First-principles data

reaction Rh(EtCp)(chd)* → Rh(EtCp)* + chd* on Rh(111) precovered with 10.2 H per nm², 1.57 nm² cell, chd: 1,3-cyclohexadiene
functional: harmonic transition-state theory on r²SCAN+rVV10//rev-vdW-DF2
remark: the same calculation in rev-vdW-DF2 missed its lab check on clean surfaces' barriers; the energy of spin polarization is rev-vdW-DF2's; DFT didn't follow the whole path; the slab's lower magnetic state isn't used; may be too fast, as any rise to the separated fragments isn't counted
lg(k_fwd/s⁻¹) at 200 °C: -10.7
lg(k_fwd/s⁻¹) at 300 °C: -7.0
lg(k_fwd/s⁻¹) at 400 °C: -4.4
decadic logarithm of the reactive sticking coefficient at 300 °C in the absence of blocking by the layer: -10.3

amorphous indium gallium oxide with an atomic In:Ga ratio of 1:5, O atom (bonded to 1 In and 2 Ga; 3.92 Å from the defect) at an O vacancy holding one H (charge -1; as H on metal; the missing O was bonded to 1 In and 2 Ga; nearest metals Ga at 1.3 Å, Ga at 1.8 Å, In at 2.4 Å, Ga at 3.1 Å and Ga at 3.6 Å)
functional: LAK on r²SCAN geometries
remark: such values missed their lab check; a learned potential made the glass; the structure isn't a minimum in HSE06; it may ionize in a larger cell; metals trap two of the electrons, and in HSE06 such forms are almost never as stable as charge +1
¹⁷O NMR quadrupolar coupling parameter C_Q: 4.91 MHz